Computed values

transition-state theory on rev-vdW-DF2//r2SCAN+rVV10 gives the reaction Si-H* + aniline → Si-NHPh* + H2 on α-cristobalite SiO₂(101) (Si-H coverage 4.9 nm⁻²) (surface cell area 1.63 nm², p = 10 Pa) (remark: this method missed its lab check on sticking probabilities) a log10 of the net turnover frequency in s⁻¹ at 150 °C, neglecting competing reactions of -17.5, a log10 of the net turnover frequency in s⁻¹ at 250 °C, neglecting competing reactions of -14.2, a log10 of the net turnover frequency in s⁻¹ at 350 °C, neglecting competing reactions of -12.0 and a log10 of the net turnover frequency in s⁻¹ at 450 °C, neglecting competing reactions of -10.4.
transition-state theory on HSE06-D3(BJ)//r2SCAN+rVV10 predicts that the reaction [CHO2]* + Ru(tmm)(CO)3 → [CHO2]Ru(tmm)(CO)2* + CO (Ru(tmm)(CO)3 = tricarbonyl(trimethylenemethane)ruthenium) at a full inhibitor layer of HCOOH (bound by HCOOH + NH2* → CHO2* + NH3; 4.3 per nm²), less one molecule per cell, on NH₂/NH-terminated amorphous Si₃N₄ (4.3 NH₂/nm², 4.3 NH/nm²) (surface cell area 1.16 nm², p = 10 Pa) (remark: not checked against measurements; its edge-sharing tetrahedra may be unusually reactive; one patch of a glass that a learned potential made; the slab has a lower form; with estimated vibrations) has a log10 of the net turnover frequency in s⁻¹ at 150 °C, neglecting competing reactions of -13.1, a log10 of the net turnover frequency in s⁻¹ at 250 °C, neglecting competing reactions of -10.7 and a log10 of the net turnover frequency in s⁻¹ at 350 °C, neglecting competing reactions of -9.0.
transition-state theory on optB88-vdW//r2SCAN+rVV10 predicts that the reaction Mo(PhEt)2 → C16H19Mo* + H* (by C-H scission; Mo(PhEt)2 = bis(ethylbenzene)molybdenum) on W(110) (clean surface) (surface cell area 1.13 nm², p = 10 Pa) (remark: r2SCAN+rVV10 missed its lab check on sticking probabilities; a lower, reacted state exists; a structure isn't fully relaxed; assumes that the H is carried off; crowded by its periodic images; the adsorbed molecule has a nearly broken bond) has a log10 of the net turnover frequency in s⁻¹ at 150 °C, neglecting competing reactions of 2.4, a log10 of the net turnover frequency in s⁻¹ at 250 °C, neglecting competing reactions of 3.8, a log10 of the net turnover frequency in s⁻¹ at 350 °C, neglecting competing reactions of 4.0 and a log10 of the net turnover frequency in s⁻¹ at 450 °C, neglecting competing reactions of 4.0.
transition-state theory on optB88-vdW//r2SCAN+rVV10 predicts that the reaction Hf(NMe2)4 → HfC8H24N4(H)* (in which the surface's O-H bond parts, with what it took from the surface in brackets; Hf(NMe2)4 = tetrakis(dimethylamido)hafnium) at a full inhibitor layer of trimethoxy(propyl)silane (bound by Si(nPr)(OMe)3 + H* → SiC5H13O2* + CH4O; 2.5 per nm²), less one molecule per cell, on amorphous HfO₂ with 6.7 OH/nm² (surface cell area 1.19 nm², p = 10 Pa) (remark: not checked against measurements; one patch of a glass that a learned potential made; the product can fall back, so it assumes a further step that takes 1 s; with estimated vibrations) has a log10 of the net turnover frequency in s⁻¹ at 150 °C, neglecting competing reactions of -9.2, a log10 of the net turnover frequency in s⁻¹ at 250 °C, neglecting competing reactions of -11.4 and a log10 of the net turnover frequency in s⁻¹ at 350 °C, neglecting competing reactions of -12.9.
transition-state theory on optB88-vdW//r2SCAN+rVV10 gives the reaction H2 → H* + H* on amorphous WO₃ with 4.1 OH/nm² (model of the native oxide on W) (surface cell area 1.46 nm², p = 10 Pa) (remark: r2SCAN+rVV10 missed its lab check on barriers; one patch of a glass that a learned potential made; the product can fall back, so it assumes a further step that takes 1 s; with estimated vibrations) a log10 of the net turnover frequency in s⁻¹ at 150 °C, neglecting competing reactions of -22.9, a log10 of the net turnover frequency in s⁻¹ at 250 °C, neglecting competing reactions of -20.4, a log10 of the net turnover frequency in s⁻¹ at 350 °C, neglecting competing reactions of -18.8 and a log10 of the net turnover frequency in s⁻¹ at 450 °C, neglecting competing reactions of -17.6.
transition-state theory on optB88-vdW//r2SCAN+rVV10 gives the reaction [C4H7O]* + Hf(NMe2)4 → NMe2* + [C4H7O]Hf(NMe2)3* (Hf(NMe2)4 = tetrakis(dimethylamido)hafnium) at a full inhibitor layer of butanal (bound by butanal → C4H7O* + ½ H2; 3.8 per nm²) on Ru(0001) (clean surface) (surface cell area 1.57 nm², p = 10 Pa) (remark: not checked against measurements; from a constrained structure, not a true saddle; the product can fall back, so it assumes a further step that takes 1 s; with estimated vibrations) a log10 of the net turnover frequency in s⁻¹ at 150 °C, neglecting competing reactions of -14.5, a log10 of the net turnover frequency in s⁻¹ at 250 °C, neglecting competing reactions of -15.6 and a log10 of the net turnover frequency in s⁻¹ at 350 °C, neglecting competing reactions of -16.3.
transition-state theory on rev-vdW-DF2//r2SCAN+rVV10 gives the reaction [CHO2]* + HfCp(NMe2)3 → NMe2* + [CHO2]Hf(C5H5)(NMe2)2* (HfCp(NMe2)3 = (cyclopentadienyl)tris(dimethylamido)hafnium) at a full inhibitor layer of HCOOH (bound by HCOOH → CHO2* + ½ H2; 6.7 per nm²) on Cu(111) (clean surface) (surface cell area 1.48 nm², p = 10 Pa) (remark: not checked against measurements; a lower path may exist; a surface atom is drawn up, over an unknown barrier; an unconfirmed saddle; the product can fall back, so it assumes a further step that takes 1 s; with estimated vibrations) a log10 of the net turnover frequency in s⁻¹ at 150 °C, neglecting competing reactions of -15.0, a log10 of the net turnover frequency in s⁻¹ at 250 °C, neglecting competing reactions of -15.1 and a log10 of the net turnover frequency in s⁻¹ at 350 °C, neglecting competing reactions of -15.1.
transition-state theory on r2SCAN+rVV10 predicts that the reaction [C2H2N3]H* + MoCl5 → [C2H2N3]MoCl4* + HCl at a full inhibitor layer of 1,2,4-triazole (bound by triazole + OH* → C2H2N3* + H2O; 2.7 per nm²) on amorphous Al₂O₃ with 7.2 OH/nm² (surface cell area 1.11 nm², p = 10 Pa) (remark: not checked against measurements; one patch of a glass that a learned potential made; the slab has a lower form; with estimated vibrations) has a log10 of the net turnover frequency in s⁻¹ at 250 °C, neglecting competing reactions of -14.8, a log10 of the net turnover frequency in s⁻¹ at 400 °C, neglecting competing reactions of -9.6 and a log10 of the net turnover frequency in s⁻¹ at 550 °C, neglecting competing reactions of -7.9.
transition-state theory on rev-vdW-DF2//r2SCAN+rVV10 gives the reaction O-H* + HfI4 → O-HfI3* + HI on amorphous MoO3 with 4.1 OH per nm² (a model of molybdenum's native oxide) (1.46 nm² cell, gas at 10 Pa) (remark: this method missed its lab check on sticking probabilities; a structure isn't fully relaxed; includes a rearrangement of the surface; one patch of a glass that a learned potential made) a log10 of the net turnover frequency in s⁻¹ at 150 °C, neglecting competing reactions of 4.0, a log10 of the net turnover frequency in s⁻¹ at 250 °C, neglecting competing reactions of 3.9, a log10 of the net turnover frequency in s⁻¹ at 350 °C, neglecting competing reactions of 3.8 and a log10 of the net turnover frequency in s⁻¹ at 450 °C, neglecting competing reactions of 3.5.
transition-state theory on HSE06-D3(BJ)//r2SCAN+rVV10 predicts that the reaction H2 → H* + H* on Cu₂O(100) with bridging OH at an areal density of 5.6/nm², standing in for copper's native oxide (surface cell area 1.43 nm², p = 10 Pa) (remark: r2SCAN+rVV10 missed its lab check on barriers; a higher saddle may lie on the way; a lower path may exist; the product can fall back, so it assumes a further step that takes 1 s; with estimated vibrations) has a log10 of the net turnover frequency in s⁻¹ at 150 °C, neglecting competing reactions of -15.5, a log10 of the net turnover frequency in s⁻¹ at 250 °C, neglecting competing reactions of -12.8, a log10 of the net turnover frequency in s⁻¹ at 350 °C, neglecting competing reactions of -12.6 and a log10 of the net turnover frequency in s⁻¹ at 450 °C, neglecting competing reactions of -12.5.
transition-state theory on optB88-vdW//r2SCAN+rVV10 predicts that the reaction MoF6 → MoF5* + F* at a full inhibitor layer of acetic acid (bound by AcOH → C2H3O2* + ½ H2; 5.6 per nm²) on TiN (100), bare (surface cell area 1.78 nm², p = 10 Pa) (remark: not checked against measurements; each molecule is taken to wait as the bound ion; from a constrained structure, not a true saddle; its electronic state is in doubt; other bonds change too; the adsorbed precursor is ionized, so this holds only at about one per cell; the inhibitors move aside, over an unknown barrier; the product can fall back, so it assumes a further step that takes 1 s; the top may be a constrained point on the way into the layer; with estimated vibrations) has a log10 of the net turnover frequency in s⁻¹ at 250 °C, neglecting competing reactions of -3.0, a log10 of the net turnover frequency in s⁻¹ at 400 °C, neglecting competing reactions of -2.3 and a log10 of the net turnover frequency in s⁻¹ at 550 °C, neglecting competing reactions of -4.0.
transition-state theory on optB88-vdW//r2SCAN+rVV10 predicts that the reaction O-H* + HfCl4 → O-HfCl3* + HCl at a full inhibitor layer of trimethoxy(propyl)silane (bound by Si(nPr)(OMe)3 + H* → SiC5H13O2* + CH4O; 2.0 per nm²), less one molecule per cell, on amorphous TiO2 with 4.1 OH per nm² (1.46 nm² cell, gas at 10 Pa) (remark: not checked against measurements; an unconfirmed saddle; one patch of a glass that a learned potential made; with estimated vibrations) has a log10 of the net turnover frequency in s⁻¹ at 150 °C, neglecting competing reactions of 3.2, a log10 of the net turnover frequency in s⁻¹ at 250 °C, neglecting competing reactions of 4.1 and a log10 of the net turnover frequency in s⁻¹ at 350 °C, neglecting competing reactions of 4.1.
transition-state theory on optB88-vdW//r2SCAN+rVV10 predicts that the reaction Mo(PhEt)2 → C16H19Mo* + H* (by C-H scission; Mo(PhEt)2 = bis(ethylbenzene)molybdenum) at a full inhibitor layer of butanal (bound by butanal → C4H7O* + ½ H2; 5.9 per nm²) on bare Mo(110) (1.54 nm² cell, gas at 10 Pa) (remark: not checked against measurements; an unconfirmed saddle; assumes that the H is carried off; with estimated vibrations) has a log10 of the net turnover frequency in s⁻¹ at 150 °C, neglecting competing reactions of -26.7, a log10 of the net turnover frequency in s⁻¹ at 250 °C, neglecting competing reactions of -22.1 and a log10 of the net turnover frequency in s⁻¹ at 350 °C, neglecting competing reactions of -18.8.
transition-state theory on ωB97M-V//r2SCAN+rVV10 gives the reaction O-H* + Ge2H6 → O-GeH2(GeH3)* + H2 on amorphous Si₂N₂O (1.7 NH₂/nm², 3.4 OH/nm², 3.4 NH/nm²) (surface cell area 1.18 nm², p = 10 Pa) (remark: r2SCAN+rVV10 missed its lab check on sticking probabilities; its edge-sharing tetrahedra may be unusually reactive; one patch of a glass that a learned potential made; the slab has a lower form; with estimated vibrations) a log10 of the net turnover frequency in s⁻¹ at 150 °C, neglecting competing reactions of -17.1, a log10 of the net turnover frequency in s⁻¹ at 250 °C, neglecting competing reactions of -13.9, a log10 of the net turnover frequency in s⁻¹ at 350 °C, neglecting competing reactions of -11.8 and a log10 of the net turnover frequency in s⁻¹ at 450 °C, neglecting competing reactions of -10.2.
transition-state theory on r2SCAN+rVV10 predicts that the reaction HfCl4 → HfCl3* + Cl* at a full inhibitor layer of aniline (bound by aniline → C6H6N* + H*; 2.7 per nm²), less one molecule per cell, on clean NiSi(010) (Pnma setting, b the shortest axis) (surface cell area 1.13 nm², p = 10 Pa) (remark: not checked against measurements; other bonds change too; the product can fall back, so it assumes a further step that takes 1 s; the slab has a lower form; with estimated vibrations) has a log10 of the net turnover frequency in s⁻¹ at 150 °C, neglecting competing reactions of -1.6, a log10 of the net turnover frequency in s⁻¹ at 250 °C, neglecting competing reactions of -2.4 and a log10 of the net turnover frequency in s⁻¹ at 350 °C, neglecting competing reactions of -4.1.